Calculated properties

| Formula | System | Theory | Remark | P···O separation of the attacked centre and the leaving atom [Å] | P···Cl separation of the attacked centre and the guest molecule's Cl [Å] | Interatomic distance between the reacting molecule's Cl and the migrating H [Å] | Distance between the leaving O and the transferred H [Å] |
|---|---|---|---|---|---|---|---|
| borophosphosilicate glass with three B and two P to 14 Si (modelled as Si28B6P4O75) | reaction P-O + HCl → P-Cl + H-O of one molecule with one P-O bond, at one 1.56 Å bond picked as typical, with the attacked P bonded to 4 O, and the leaving O to 1 P and 1 Si at an angle of 138° to the bond, at the transition state | r²SCAN+rVV10 | the glass is a bond-switching model | 1.90 | 2.46 | 1.78 | 1.03 |